Calculated properties

At the GGA-PBEsol level, cubic indium arsenide InAs (No. 216) (compressed along the [110] axis, cell otherwise free to relax) (remark: not checked against measurements; in r2SCAN an instability sets in before the peak) shows an ideal compressive strength (first peak of the true stress) of 13.2 GPa and an engineering compressive strain at the peak stress of 16.6 %.

According to GGA-PBEsol, cubic Ru (No. 225) (compressed along the [111] axis, cell otherwise free to relax) (remark: not checked against measurements; in r2SCAN an instability sets in before the peak) has an ideal compressive strength (first peak of the true stress) of 100.9 GPa and an engineering compressive strain at the peak stress of 14.6 %.

According to RPBE, cubic ruthenium silicide RuSi (No. 221) (compressed along the [100] axis, cell otherwise free to relax) (remark: not checked against measurements; in r2SCAN an instability sets in before the peak) has an ideal compressive strength (first peak of the true stress) of 87.7 GPa and an engineering compressive strain at the peak stress of 16 %.